First-principles data

Compound	Case	Method	Remark	Result
CoAl(110)/Pca2_1-Hf0.5Zr0.5O2(001)/CoAl(110) heterostructure under short-circuit boundary conditions	8 cation planes thick, ordered alloy, CsCl-type CoAl strained to fit the film, abrupt single-domain model, polarization counted from cubic fluorite, polarized from bottom to top, with one O vacancy in the outermost layer at the top interface, one per 79 Å², neutral cell	r2SCAN+rVV10	not checked against measurements; the electrode is strained by up to 6.9%; the defect may be spread over several sites	shortest vacancy–Zr distance after geometry optimization 2.41 Å; shortest vacancy–O distance after geometry optimization 1.69 Å; shortest vacancy–Hf distance after geometry optimization 1.78 Å; shortest vacancy–Al distance after geometry optimization 2.53 Å
cleavage of CH2C* into CHC* and H* on the Al/Cu-terminated (101) surface of θ-phase CuAl2	-	RPBE//rev-vdW-DF2	not checked against measurements; the surface itself rearranges	ΔE of reaction with adsorbates at infinite separation 0.59 eV